Computed values

| Formula | Space group | Functional | d ln M/d ln V | K [GPa] |
|---|---|---|---|---|
| Sc4Mg3Co2 | P2/m | r2SCAN | 1.19 | 54.5 |
| S₄Ti₃ | C2/m | r2SCAN | 0.97 | 93.3 |